1. tetragonal Ti$_8$Fe$_6$CoIr in I4/mmm: PET-OMat-S (machine-learned potential) enthalpy of formation -0.48 eV/atom
2. tetragonal CsCuBr$_3$ in I4/mmm: DFT (r2SCAN) enthalpy of formation -1.22 eV/atom
3. CuAl2O4 in Fd-3m, -1% uniaxial strain along [001]: DFT (PBEsol) total magnetic moment per atom 0.14 μB/atom
4. monoclinic K$_2$TlInSb$_2$ in Cm: DFT (r2SCAN) cell volume per atom 37.3 Å3/atom
5. rhombohedral Rb$_3$K$_2$AuSb$_2$ in R-3m: PET-OMAD-S (machine-learned potential) bulk modulus K 16 GPa
6. triclinic Li$_4$SnSiS$_6$ in P1, ε_[100] = +4.5%, uniaxial: DFT (PBEsol) cell volume per atom 20.8 Å3/atom
7. tetragonal NbRu$_4$Al$_3$ in I4$_1$/amd: r²SCAN-L density of states N(E) averaged over approximately E$_F$ ± 0.4 eV 0.561 states/eV per atom
8. rhombohedral Co$_3$Pt$_2$Al$_3$ in R-3m: MACE-MPA-0 (machine-learned potential) softest optical mode frequency at q = 0 (negative if unstable) 50.00 1/cm
9. trigonal Nb$_2$Ti$_3$Mo$_4$ in P-3m1: MACE-MPA-0 (machine-learned potential) polycrystalline shear modulus in the Voigt-Reuss-Hill approximation 54.81 GPa, Young's modulus (Voigt–Reuss–Hill average) 149.4 GPa, C$_{11}$ 258.1 GPa, C$_{12}$ 138.6 GPa, C$_{13}$ 147.9 GPa, C$_{33}$ 246.8 GPa
10. trigonal CoAu$_2$CuIn$_2$ in P3m1: DFT-LDA total magnetic moment per atom 0.00 μB/atom
11. orthorhombic BaAu$_2$ in Cmmm: DFT (PBEsol) bulk modulus K 53 GPa
12. trigonal Ga$_2$Al$_2$NP$_3$ in P3m1: PET-OMat-S (machine-learned potential) cell volume per atom 18.2 Å3/atom